Calculations on a neutral O vacancy (site 2 of 2) in HfZrSi2O8 (space group I-4m2) (36-atom cell) with DFT (PBE) yield an average outward breathing displacement of the defect's nearest neighbours of -0.210 Å and a maximum displacement of a host atom from its unrelaxed position of 0.217 Å. Calculations on a neutral Zn vacancy (next to 4 Se) in Zn2SeTe (space group P3m1) (32-atom cell) with DFT (PBE) yield an average outward breathing displacement of the defect's nearest neighbours of -0.049 Å and a maximum displacement of a host atom from its unrelaxed position of 0.138 Å. With rVV10, we obtain for a neutral vacant Te site (site 1 of 4) in ordered Mo0.5W0.5Te2 (space group P-1) (24-atom cell) an average outward breathing displacement of the defect's nearest neighbours of -0.162 Å and a maximum displacement of a host atom from its unrelaxed position of 0.205 Å. With DFT-LDA, we obtain for a neutral Nb antisite on the W site in NbWO4 (space group Cmmm) (24-atom cell) an average outward breathing displacement of the defect's nearest neighbours of 0.037 Å and a maximum displacement of a host atom from its unrelaxed position of 0.061 Å. Calculations on a neutral vacant Ge site (site 2 of 5) in ordered Ge0.625Si0.375 (space group P3m1) (32-atom cell) with DFT (PBE) yield an average outward breathing displacement of the defect's nearest neighbours of -0.166 Å and a maximum displacement of a host atom from its unrelaxed position of 0.530 Å. With DFT (PBEsol), we obtain for a neutral vacant Cs site in CsLaS2 (space group R-3m) (under +2% of biaxial strain in the (0001) plane (on the ordered crystal's own axes), 28-atom cell) an average outward breathing displacement of the defect's nearest neighbours of 0.071 Å and a maximum displacement of a host atom from its unrelaxed position of 0.105 Å. Calculations on a neutral vacant Si site in Ru4Pb3Si (space group R3) (32-atom cell) with DFT (PBEsol) yield an average outward breathing displacement of the defect's nearest neighbours of 0.039 Å and a maximum displacement of a host atom from its unrelaxed position of 0.311 Å. Calculations on a neutral vacant Si site (site 2 of 2) in ordered Ge0.25Si0.75O2 (space group C2/m) (36-atom cell) with DFT-LDA yield an average outward breathing displacement of the defect's nearest neighbours of 0.100 Å and a maximum displacement of a host atom from its unrelaxed position of 0.139 Å. Calculations on a neutral vacant La site (3-fold site) in La2SSe2 (space group P-6m2) (35-atom cell) with DFT (PBE) yield an average outward breathing displacement of the defect's nearest neighbours of -0.231 Å and a maximum displacement of a host atom from its unrelaxed position of 0.445 Å. Calculations on a neutral vacant vanadium site in NbVC (space group P3m1) (27-atom cell) with r2SCAN meta-GGA yield an average outward breathing displacement of the defect's nearest neighbours of 0.082 Å and a maximum displacement of a host atom from its unrelaxed position of 0.085 Å. Calculations on a neutral vacant P site (next to 4 In) in In4GaP2Sb3 (space group Cm) (30-atom cell) with DFT (PBE) yield an average outward breathing displacement of the defect's nearest neighbours of -0.122 Å and a maximum displacement of a host atom from its unrelaxed position of 0.608 Å. Calculations on a neutral Ga vacancy (site 1 of 4) in Ga4TeSe3 (space group P3m1) (32-atom cell) with rVV10 yield an average outward breathing displacement of the defect's nearest neighbours of -0.397 Å and a maximum displacement of a host atom from its unrelaxed position of 0.779 Å. With DFT (PBE), we obtain for a neutral vacant Lu site in RbLuOS (space group R3m) (28-atom cell) an average outward breathing displacement of the defect's nearest neighbours of 0.590 Å and a maximum displacement of a host atom from its unrelaxed position of 0.595 Å. With DFT (PBE), we obtain for a neutral vacant Mg site (site 5 of 7) in Mg14ZnAl (space group Amm2) (32-atom cell) an average outward breathing displacement of the defect's nearest neighbours of -0.045 Å and a maximum displacement of a host atom from its unrelaxed position of 0.284 Å. Calculations on a neutral vacant N site in Ti2AlN MAX phase (32-atom cell) with DFT (PBE) yield an average outward breathing displacement of the defect's nearest neighbours of 0.057 Å and a maximum displacement of a host atom from its unrelaxed position of 0.058 Å. Calculations on a neutral Ge vacancy in CoNi3GeSi3 (space group Pm) (32-atom cell) with DFT (PBEsol) yield an average outward breathing displacement of the defect's nearest neighbours of -0.043 Å and a maximum displacement of a host atom from its unrelaxed position of 0.127 Å. With PBE+D3(BJ), we obtain for a neutral vacant Se site in WSe2 (space group P6_3/mmc) (under -3% of biaxial strain in the (0001) plane, 24-atom cell) an average outward breathing displacement of the defect's nearest neighbours of -0.075 Å and a maximum displacement of a host atom from its unrelaxed position of 0.097 Å. With DFT (PBE), we obtain for a neutral vacant Tl site in TlVC2 (space group R3m) (28-atom cell) an average outward breathing displacement of the defect's nearest neighbours of 0.087 Å and a maximum displacement of a host atom from its unrelaxed position of 0.310 Å. With DFT (PBE), we obtain for a neutral Cu vacancy (site 1 of 2) in Cu2GaAlS4 (space group I-4) (under +2.25% of biaxial strain in the (001) plane, 32-atom cell) an average outward breathing displacement of the defect's nearest neighbours of -0.031 Å and a maximum displacement of a host atom from its unrelaxed position of 0.078 Å. With DFT (PBEsol), we obtain for a neutral Al-on-Sc antisite (site 1 of 2) in Sc3Al2N5 (space group C2/m) (30-atom cell) an average outward breathing displacement of the defect's nearest neighbours of -0.073 Å and a maximum displacement of a host atom from its unrelaxed position of 0.089 Å. With r2SCAN meta-GGA, we obtain for a neutral vacant Ti site in delta-TiCu (space group P4/mmm) (32-atom cell) an average outward breathing displacement of the defect's nearest neighbours of -0.051 Å and a maximum displacement of a host atom from its unrelaxed position of 0.209 Å. With DFT (PBEsol), we obtain for a neutral vacant Al site in ordered In0.5Al0.5N (space group I-42d) (32-atom cell) an average outward breathing displacement of the defect's nearest neighbours of 0.254 Å and a maximum displacement of a host atom from its unrelaxed position of 0.255 Å. With DFT (PBE), we obtain for a neutral vacant N site (next to 4 Mo and 2 W) in ordered W0.5Mo0.5N (space group Cmce) (32-atom cell) an average outward breathing displacement of the defect's nearest neighbours of 0.021 Å and a maximum displacement of a host atom from its unrelaxed position of 0.097 Å. Calculations on a neutral vacant N site (next to 1 Ge and 2 Si) in ordered Ge0.5Si2.5N4 (space group I-4) (28-atom cell) with DFT (PBE) yield an average outward breathing displacement of the defect's nearest neighbours of -0.085 Å and a maximum displacement of a host atom from its unrelaxed position of 0.342 Å. Calculations on a neutral vacant Te site in InTe (space group Fm-3m) (32-atom cell) with DFT (PBEsol) yield an average outward breathing displacement of the defect's nearest neighbours of -0.269 Å and a maximum displacement of a host atom from its unrelaxed position of 1.373 Å. With DFT (PBE), we obtain for a neutral vacant Zn site (site 1 of 2) in ordered Mg0.5Zn0.5O (space group P3m1) (32-atom cell) an average outward breathing displacement of the defect's nearest neighbours of 0.193 Å and a maximum displacement of a host atom from its unrelaxed position of 0.254 Å. With DFT (PBEsol), we obtain for a neutral Sb antisite on the P site in GaAlPSb (space group P3m1) (36-atom cell) an average outward breathing displacement of the defect's nearest neighbours of 0.202 Å and a maximum displacement of a host atom from its unrelaxed position of 0.239 Å. With r2SCAN meta-GGA, we obtain for a neutral vacant Si site (next to 3 Ge and 1 Si) in ordered Ge0.25Si0.75 (space group P3m1) (36-atom cell) an average outward breathing displacement of the defect's nearest neighbours of -0.126 Å and a maximum displacement of a host atom from its unrelaxed position of 0.171 Å. Calculations on a neutral Ba antisite on the Zr site in cubic perovskite BaZrO3 (40-atom cell) with DFT (PBE) yield an average outward breathing displacement of the defect's nearest neighbours of 0.190 Å and a maximum displacement of a host atom from its unrelaxed position of 0.532 Å. With rev-vdW-DF2, we obtain for a neutral vacant Mo site in PtMoSe3Te (space group P3m1) (24-atom cell) an average outward breathing displacement of the defect's nearest neighbours of -0.046 Å and a maximum displacement of a host atom from its unrelaxed position of 0.146 Å. With DFT (PBE), we obtain for a neutral vacant O site (site 6 of 6) in Pb3ZrTi2O9 (space group P4mm) (30-atom cell) an average outward breathing displacement of the defect's nearest neighbours of 0.086 Å and a maximum displacement of a host atom from its unrelaxed position of 0.086 Å. With DFT (PBE), we obtain for a neutral Ge vacancy in MgGeSSe (space group R3m) (28-atom cell) an average outward breathing displacement of the defect's nearest neighbours of 0.067 Å and a maximum displacement of a host atom from its unrelaxed position of 0.153 Å.